{"formula": "Ni3GaTe2 (nickel gallium telluride)", "case": "2D sheet", "xc": "HISS", "remark": "doubtful", "WF [eV]": 4.67}
{"formula": "MnSeTe", "case": "2D sheet, two layers, parallel, Se over Mn", "xc": "hybrid DFT (HSE06)", "remark": "doubtful", "WF [eV]": 4.90}
{"formula": "TaNbCSe2", "case": "sheet, two layers, turned 180°, Se over Nb", "xc": "DFT (LDA)", "remark": "doubtful", "WF [eV]": 5.28}
{"formula": "CoSe", "case": "sheet, two layers, parallel, Se over a hollow", "xc": "rVV10", "WF [eV]": 4.53}
{"formula": "PbZnSe2 (lead zinc selenide)", "case": "2D sheet, two layers, turned 180°, Se over Se", "xc": "rev-vdW-DF2", "remark": "doubtful", "WF [eV]": 2.93}
{"formula": "AsSe3Sn", "case": "2D sheet, two layers, turned 180°, Se over a deeper Se", "xc": "DFT (r2SCAN)", "WF [eV]": 5.12}
{"formula": "InSb2Se", "case": "sheet, two layers, parallel, Sb over Sb", "xc": "HSE03", "remark": "doubtful", "WF [eV]": 5.30}
{"formula": "AsNi2Se2", "case": "2D sheet, two layers, parallel, Se over As", "xc": "rev-vdW-DF2", "WF [eV]": 5.41}
{"formula": "STeW", "case": "2D sheet, two layers, turned 180°, S over Te", "xc": "DFT (LDA)", "remark": "doubtful", "WF [eV]": 3.12}
{"formula": "PbSnSe2 (lead tin selenide)", "case": "2D sheet, two layers, parallel, Pb over Sn", "xc": "DFT (LDA)", "remark": "doubtful", "WF [eV]": 5.48}
{"formula": "PSe2Ti2", "case": "2D sheet, two layers, parallel, Se over Se", "xc": "HSE06+D3(BJ)", "WF [eV]": 5.35}
{"formula": "ZnSnO3", "case": "sheet, two layers, parallel, O over O", "xc": "r²SCAN+rVV10", "remark": "doubtful", "WF [eV]": 5.49}